First-principles data

Within r²SCAN, tetragonal Mn4PdTi5 (P4/mmm, No. 123) is found to have an electric field gradient Vzz at Pd of -6.95 ×10²¹ V/m², an asymmetry parameter of the electric field gradient at Pd of 0.00, an unsigned quadrupole coupling constant (QCC) of Pd of 111 MHz and a frequency of the uppermost Pd NQR line of 33.3 MHz.

monoclinic MgRh6Zn (C2/m, No. 12) was studied in r²SCAN, where its hyperbolic spectral bandwidth Δ(ħω) equals 0.00 eV and its mean ε2 over 800–2500 nm (interband only, no Drude term) equals 70.

Within r2SCAN+rVV10, monoclinic CrCs2CuS4 (C2/c, No. 15) is found to have an electron occupation of the 3p subshell per sulfur atom of 4.8 and a band center ε_3p − E_VBM of occupied S states of -2.92 eV.

Within HSE06, monoclinic Ba6Cl3S2Sb (C2/m, No. 12) is found to have a calculated band gap with SOC of 0.00 eV.

BaLa2CdO5 (I4/mcm) was studied in r2SCAN shifted to the HSE06 gap, where its refractive index at 589 nm (E ⊥ c) equals 2.10 and its refractive index for 589 nm light polarised parallel to the c-axis equals 2.11.

Ag3SbCl8 (C222) was studied in r2SCAN+rVV10, where its ΔE_hull equals 64 meV/atom, its cohesive energy of the solid equals 2.65 eV per atom, its mass density equals 3.84 g cm⁻³ and its heat of formation with spin-orbit effects included equals -0.746 eV per atom.

monoclinic I6NbRb2 (C2/m, No. 12) was studied in r2SCAN+rVV10 shifted to the HSE06 gap, where its RI at 589 nm (along b) equals 2.52, its refractive index for 589 nm light polarised parallel to the c-axis equals 2.53 and its refractive index at 589 nm normal to the bc plane equals 2.96.

Within r2SCAN+U, monoclinic GdNi2O4 (C2/c, No. 15) is found to have a me* of 11.00 m0.

tetragonal BiMn2Pt9 (P4/mmm, No. 123) was studied in r²SCAN, where its ⟨V_Bader⟩(Mn) equals 9.6 Å^3, its ⟨V_Bader⟩(Pt) equals 17.2 Å^3 and its ⟨V_Bader⟩(Bi) equals 16.5 Å^3.

Within r²SCAN, hexagonal Ga3TiZr5 (P63/mcm, No. 193) is found to have a ⟨V_Bader⟩(Zr) of 17.6 Å^3, a ⟨V_Bader⟩(Ti) of 15.8 Å^3 and a ⟨V_Bader⟩(Ga) of 24.0 Å^3.

Within r²SCAN, hexagonal AuScSn (P63mc, No. 186) is found to have a D(EF) of 0.15 per eV per atom.

tetragonal IrNiSc2 (P4/mmm, No. 123) was studied in r²SCAN, where its electron occupation of the 3d subshell per scandium atom equals 1.9, its scandium 3d band centre (filled states only, Fermi level at zero) equals -2.62 eV, its electron occupation of the 3d subshell per nickel atom equals 8.9, its nickel 3d band centre (filled states only, Fermi level at zero) equals -1.97 eV, its electron occupation of the 5d subshell per iridium atom equals 8.1 and its iridium 5d band centre (filled states only, Fermi level at zero) equals -3.13 eV.

Within r²SCAN, Fe3Rh (Immm) is found to have a hyperbolic spectral bandwidth Δ(ħω) of 0.00 eV and a mean ε2 over 800–2500 nm (interband only, no Drude term) of 32.

Within r²SCAN, ScMg5Ga6 (Immm) is found to have a ⟨q_Bader⟩(Sc) of 1.37 e, a ⟨q_Bader⟩(Mg) of 1.52 e and a ⟨q_Bader⟩(Ga) of -1.49 e.

Within r2SCAN+rVV10, trigonal Cl6LaNaPb (P-31c, No. 163) is found to have a ΔE_hull of 94 meV/atom, a cohesive energy of the solid of 3.97 eV per atom, a mass density of 3.61 g cm⁻³ and a heat of formation with spin-orbit effects included of -2.118 eV per atom.

Within r2SCAN+rVV10, monoclinic C15H10KNO5 (P21, No. 4) is found to have an E_f of -0.41 eV per atom.

Within r2SCAN+rVV10, monoclinic C10H8N2O8 (P21/c, No. 14) is found to have a shear modulus G of 9.4 GPa, a Young's modulus of 24.9 GPa, a Poisson's ratio of 0.33, a mass density of 1.84 g cm⁻³, a bulk modulus (K) of 21.3 GPa and a universal anisotropy index A^U of 7.3.

monoclinic FFeMoO4 (C2/c, No. 15) was studied in r2SCAN+U, where its incompressibility equals 40 GPa.

Within r2SCAN+rVV10, Au2RuF8 (P-1) is found to have a C44 of 15.5 GPa, a C55 of 9.9 GPa, a C66 of 8.3 GPa, a C14 of 9.6 GPa, a C15 of -3.0 GPa and a C16 of -1.5 GPa.

Within r²SCAN, monoclinic NbSc (P21/m, No. 11) is found to have a real relative permittivity (n² − k²) at 633 nm of 0.12 and an imaginary part of the dielectric constant at a wavelength of 633 nm of 32.

orthorhombic La4RhSn8 (Pmm2, No. 25) was studied in r²SCAN, where its electron occupation of the 5s subshell per tin atom equals 1.4, its tin 5s band centre (filled states only, Fermi level at zero) equals -7.00 eV, its electron occupation of the 5p subshell per tin atom equals 2.6 and its tin 5p band centre (filled states only, Fermi level at zero) equals -2.07 eV.

tetragonal CuNi3Si4Y2 (P-4m2, No. 115) was studied in r²SCAN, where its R at λ = 450 nm equals 42 %, its R at λ = 550 nm equals 43 %, its R at λ = 633 nm equals 48 % and its R at λ = 650 nm equals 50 %.

Within r2SCAN+rVV10, Cs4MgCl6 (R-3c) is found to have a volume of 34.3 Å³ per atom.

triclinic Ag2RhSe6V2 (P-1, No. 2) was studied in r2SCAN shifted to the HSE06 gap, where its RI (long-wavelength limit) equals 3.22, its high-frequency dielectric constant equals 10.4, its refractive index at 589 nm equals 4.03, its static electronic birefringence equals 0.319, its Δn at 589 nm equals 1.141 and its direct absorption onset at α = 1 μm⁻¹ equals 1.46 eV.

Within r2SCAN+U shifted to the HSE06 gap, tetragonal F6NbTi (I4/mmm, No. 139) is found to have a refractive index at 589 nm (E ⊥ c) of 3.23 and a refractive index for 589 nm light polarised parallel to the c-axis of 4.39.

tetragonal In2Pt2Sr (I4/mmm, No. 139) was studied in r²SCAN, where its absorptive part of the interband relative permittivity at 0.5 eV equals 39, its absorptive part of the interband relative permittivity at 0.75 eV equals 43, its absorptive part of the interband relative permittivity at 1 eV equals 31, its absorptive part of the interband relative permittivity at 1.25 eV equals 18, its absorptive part of the interband relative permittivity at 1.5 eV equals 12 and its absorptive part of the interband relative permittivity at 2 eV equals 8.4.

K2Co(SeO4)2·2H2O (P-1) was studied in r2SCAN+U, where its electron DOS effective mass equals 0.59 m0, its conduction-band effective DOS at room temperature equals 1.2e+19 per cm³, its separation between the lowest conduction band and the next one of the same spin equals 0.14 eV, its hole mass equals 26 m0, its hole DOS effective mass equals 16 m0 and its valence band effective density of states Nv at room temperature equals 1.7e+21 per cm³.

Within r²SCAN, tetragonal Al4BaZn9 (I4/mcm, No. 140) is found to have an unsigned quadrupole coupling constant (QCC) of Al of 1.79 MHz and a frequency of the uppermost Al NQR line of 0.532 MHz.

Within r²SCAN, orthorhombic FeZn2 (Cmcm, No. 63) is found to have a R at λ = 450 nm of 51 %, a R at λ = 550 nm of 55 %, a R at λ = 633 nm of 57 % and a R at λ = 650 nm of 58 %.

PtIn2 (C2/m) was studied in r²SCAN, where its optical absorption per unit volume of a small spherical particle in water between 400 and 700 nm equals 15 μm²/μm³ and its optical absorption per unit volume of a small spherical particle in water between 700 and 1350 nm equals 4.3 μm²/μm³.

Within r2SCAN+U, Ag4NiF6 (P4/mnc) is found to have a mass density of 6.60 g cm⁻³.

Within HSE06, monoclinic K3O4U (P2/c, No. 13) is found to have a calculated minimum direct energy gap of 3.72 eV.